Simulation summary

Within PBE0, ThAl2SrO6 (Cmcm, no. 63) is found to have a calculated minimum vertical gap between the valence and conduction bands of 6.56 eV, a crystal density of 7.28 g/cc and an energy relative to competing phases of 54 meV per atom.

Within r²SCAN+D4, Ta9S (P4/mmm, no. 123) is found to have a total magnetic moment per atom of 0.0 Bohr magnetons per atom.